Simulation summary

According to transition-state theory on rev-vdW-DF2//r2SCAN+rVV10, the reaction [C3H7Cl2Si]* + MoCl5 → Cl* + [C3H7Cl2Si]MoCl4* at a full inhibitor layer of trichloro(propyl)silane (bound by Si(nPr)Cl3 → SiC3H7Cl2* + Cl*; 1.7 per nm²) on clean TiN(100) (supercell area 1.78 nm², p_gas = 10 Pa) (remark: not checked against measurements; from a constrained structure, not a true saddle; in the adsorbed product the ligand only bridges to the surface; no saddle was found; the product can fall back, so it assumes a further step that takes 1 s; with estimated vibrations) has a log10 of the net rate per site in s⁻¹, ignoring competing reactions (250 °C) of -3.7, a log10 of the net rate per site in s⁻¹, ignoring competing reactions (400 °C) of -2.9 and a log10 of the net rate per site in s⁻¹, ignoring competing reactions (550 °C) of -2.4.
At the transition-state theory on r2SCAN+rVV10 level, the reaction Mo(CO)2(NO)* + H2 → Mo(CO)(NO)(H2)* + CO on amorphous WO3 with 4.1 OH per nm² (a model of tungsten's native oxide), carrying the product of O-H* + Mo(MeCp)(CO)2(NO) → O-Mo(CO)2(NO)* + MeCpH (1.46 nm² cell, gas at 10 Pa) (remark: not checked against measurements; an approximate top, which may be no true saddle; includes a rearrangement of the surface; one patch of a glass that a learned potential made; the precursor's own reaction is doubtful) shows a log10 of the net rate per site in s⁻¹, ignoring competing reactions (150 °C) of -11.0, a log10 of the net rate per site in s⁻¹, ignoring competing reactions (250 °C) of -8.0, a log10 of the net rate per site in s⁻¹, ignoring competing reactions (350 °C) of -6.1 and a log10 of the net rate per site in s⁻¹, ignoring competing reactions (450 °C) of -4.6.
At the transition-state theory on rev-vdW-DF2//r2SCAN+rVV10 level, the reaction Ru(tmm)(CO)3 → Ru(tmm)(CO)2* + CO* (Ru(tmm)(CO)3 = tricarbonyl(trimethylenemethane)ruthenium) at a full inhibitor layer of benzoic acid (bound by PhCOOH → C7H5O2* + ½ H2; 1.9 per nm²) on clean Ru(0001) surface (supercell area 1.57 nm², p_gas = 10 Pa) (remark: not checked against measurements; from a constrained structure, not a true saddle; the inhibitors move aside, over an unknown barrier; the top is only an upper limit; the top may be a constrained point on the way into the layer; with estimated vibrations) shows a log10 of the net rate per site in s⁻¹, ignoring competing reactions (150 °C) of -17.6, a log10 of the net rate per site in s⁻¹, ignoring competing reactions (250 °C) of -14.4 and a log10 of the net rate per site in s⁻¹, ignoring competing reactions (350 °C) of -12.2.
According to transition-state theory on r2SCAN+rVV10, the reaction [C4H9S]* + Ta(NtBu)(NMe2)3 → NMe2* + [C4H9S]Ta(NtBu)(NMe2)2 (Ta(NtBu)(NMe2)3 = (tert-butylimido)tris(dimethylamido)tantalum) at a full inhibitor layer of butanethiol (bound by BuSH → C4H9S* + ½ H2; 6.1 per nm²) on clean W(110) surface (supercell area 1.48 nm², p_gas = 10 Pa) (remark: not checked against measurements; an inhibitor lifts off the surface, over an unknown barrier; from a constrained structure, not a true saddle; the final products' energy is unknown; with estimated vibrations) has a log10 of the net rate per site in s⁻¹, ignoring competing reactions (150 °C) of -112.9, a log10 of the net rate per site in s⁻¹, ignoring competing reactions (250 °C) of -92.7 and a log10 of the net rate per site in s⁻¹, ignoring competing reactions (350 °C) of -78.9.
According to transition-state theory on ωB97M-V//r2SCAN+rVV10, the reaction C3H4F3S* + H* → CF3C2H4SH at a full inhibitor layer of CF3C2H4SH (bound by CF3C2H4SH + OH* → C3H4SF3* + H2O; 3.3 per nm²) on amorphous HfO2 with 6.7 OH per 100 Å² of surface (1.19 nm² surface unit cell) (remark: r2SCAN+rVV10 missed its lab check on layers' densities and losses; no saddle was found; one patch of a glass that a learned potential made; the loss may only thin the layer) has a log10 of the net rate per site in s⁻¹, ignoring competing reactions (150 °C) of -8.9, a log10 of the net rate per site in s⁻¹, ignoring competing reactions (250 °C) of -3.7, a log10 of the net rate per site in s⁻¹, ignoring competing reactions (350 °C) of -0.1 and a log10 of the net rate per site in s⁻¹, ignoring competing reactions (450 °C) of 2.4.
At the transition-state theory on optB88-vdW//r2SCAN+rVV10 level, the reaction hexyne → C6H10* (in which its C bonds to the surface's N; hexyne = 3-hexyne) on bare cubic TaN(100), distorted (1.54 nm² cell, gas at 10 Pa) (remark: r2SCAN+rVV10 missed its lab check on sticking probabilities; a structure isn't fully relaxed; its electronic state is in doubt; the ideal slab's distortion is peculiar to this cell; the product can fall back, so it assumes a further step that takes 1 s; with estimated vibrations) shows a log10 of the net rate per site in s⁻¹, ignoring competing reactions (150 °C) of -4.8, a log10 of the net rate per site in s⁻¹, ignoring competing reactions (250 °C) of -4.0, a log10 of the net rate per site in s⁻¹, ignoring competing reactions (350 °C) of -3.6 and a log10 of the net rate per site in s⁻¹, ignoring competing reactions (450 °C) of -3.3.
At the transition-state theory on rev-vdW-DF2//r2SCAN+rVV10 level, the reaction C2H5O* → C2H4 + OH* at a full inhibitor layer of ethanol (bound by EtOH → C2H5O* + ½ H2; 5.9 per nm²) on clean Mo(110) surface (1.54 nm² surface unit cell) (remark: r2SCAN+rVV10 missed its lab check on layers' densities and losses; the loss may only thin the layer; the reference surface relaxed to a lower form; with estimated vibrations) shows a log10 of the net rate per site in s⁻¹, ignoring competing reactions (150 °C) of -5.5, a log10 of the net rate per site in s⁻¹, ignoring competing reactions (250 °C) of -1.8, a log10 of the net rate per site in s⁻¹, ignoring competing reactions (350 °C) of 0.7 and a log10 of the net rate per site in s⁻¹, ignoring competing reactions (450 °C) of 2.4.
At the transition-state theory on rev-vdW-DF2//r2SCAN+rVV10 level, the reaction AlH3(NMe3) → AlH2(NMe3)* + H* (AlH3(NMe3) = trihydrido(trimethylamine)aluminium) at a full inhibitor layer of aniline (bound by aniline → C6H6N* + ½ H2; 5.4 per nm²) on clean Cu(111) surface (supercell area 1.48 nm², p_gas = 10 Pa) (remark: not checked against measurements; a lower path may exist; from a constrained structure, not a true saddle; the final products' energy is unknown; with estimated vibrations) shows a log10 of the net rate per site in s⁻¹, ignoring competing reactions (150 °C) of -42.6, a log10 of the net rate per site in s⁻¹, ignoring competing reactions (250 °C) of -34.5 and a log10 of the net rate per site in s⁻¹, ignoring competing reactions (350 °C) of -28.9.